First-principles data

Formula  Space group  System  Method  Result
Ba2C3  C2/m  -  r2SCAN+rVV10  enthalpy of formation -0.2 eV/atom
Ag3Au2Sb  P4/mmm  -  r2SCAN+rVV10  cell volume per atom 19 A^3/atom
Hf3O (10-11)  R-3c  -  r²SCAN  work function Φ 3.2 eV
Mg2HfB6  P6/mmm  spin-orbit: if heavy  the Boltzmann equation for a metal (r2SCAN, scaled by Ziman's formula, with PBEsol's spin-orbit correction)  ρph(77 K) from Ziman's resistivity formula 0.40 uOhm cm
Cs2Cr3Te4  C2/c  -  r²SCAN  cell volume per atom 37 A^3/atom
TiSnF6  P1  (110) surface  r²SCAN  surface energy σ 0.2 J/m2
Li3InBi2  I-42d  -  r2SCAN+rVV10  ρ_calc 5.97 g cm⁻³; energy relative to the most stable decomposition products -17 meV/atom; energy of cohesion 2.54 eV/atom
KNaTaWO6  P4/mmm  -  r²SCAN  computed bandgap energy 0.0 eV
CaTiNiPtBi2  I212121  -  r²SCAN  cell volume per atom 22 A^3/atom
NaGdFe2Ti4O12  P42mc  -  r2SCAN+U  incompressibility 187 GPa
PtSnSe  Pbca  -  r2SCAN+rVV10  enthalpy of formation -0.6 eV/atom
Nd3MoCr2B12 (13-3)  C2/m  -  r²SCAN  work function Φ 3.7 eV
LiZr3TaN6  C2  -  GGA-PBEsol  cell volume per atom 12 A^3/atom
Ge3Ir2S3  R-3  carriers: holes  PBEsol, with the gap widened to HSE06's  ε∞ (scissor-corrected to the HSE06 gap) 14.4; ε_static (Eg widened to the HSE06 value) 20.6
RaTe  Fm-3m  -  r²SCAN  magnetization M 0.0 μB/atom
Ti3O3N2  Cmcm  -  HSE06  computed bandgap energy 2.7 eV